At the r2SCAN level, the (100) face of Ni5Mo (Cmmm) (5.3 Å film) shows a surface energy of 2.72 J/m².
According to PBEsol, a film with its surfaces parallel to the (110) planes of RhTa4 (about 10 Å thick ({310} on the underlying cubic axes)) has a density of states within about 0.2 eV of the Fermi level of 1.284 states/eV per atom.
According to r2SCAN, CoAl27Nb24 (R-3m) has a lattice constant a of 10.33 Å and a lattice constant c of 27.26 Å.
According to PET-OMat-S (machine-learned potential), Sn3InNi2 (P4_2/mcm) has a formation energy of -0.19 eV per atom.